First-principles data

isolated slab with 5 metal-atom layers built from bulk P21/c HfO2 in the (111) orientation, pristine surfaces, ε_biaxial = +3% by LDA on r²SCAN+rVV10 geometries (remark: not checked against measurements) => surface energy (mean of both faces, relative to the equally strained crystal) 1.73 J/m2, energy relative to the bulk monoclinic (P21/c) phase without strain 646.5 meV per cation, energy of the equally strained crystal that it was cut from relative to the bulk monoclinic (P21/c) phase without strain 89.7 meV per cation, magnitude of the difference between its faces' vacuum levels 0.00 eV
freestanding (111)-oriented Hf0.5Zr0.5O2 thin film 2 cation layers thick, cut from the ferroelectric orthorhombic Pca2_1 phase, P ∥ c, alt. Hf/Zr planes, 1×2 cell, 1 O²⁻ per 91 Å² relocated from (−) face to (+) face by LDA on r²SCAN+rVV10 geometries (remark: not checked against measurements; it may have no barrier to the lower form; only metastable) => surface energy (mean of both faces) 1.69 J/m2, energy relative to the bulk monoclinic (P21/c) phase 1237.9 meV per cation, energy change from the bare film (per pair of charges put on the faces, negative if favorable) 2.407 eV, vacuum level at the polarization's positive face minus that at its negative face 0.37 eV
isolated slab with 8 metal-atom layers built from bulk P21/c ZrO2 in the (-111) orientation, zero adsorbate coverage by LDA on r²SCAN+rVV10 geometries (remark: not checked against measurements) => surface energy (mean of both faces) 1.29 J/m2, energy relative to the bulk monoclinic (P21/c) phase 223.8 meV per cation, magnitude of the difference between its faces' vacuum levels 0.00 eV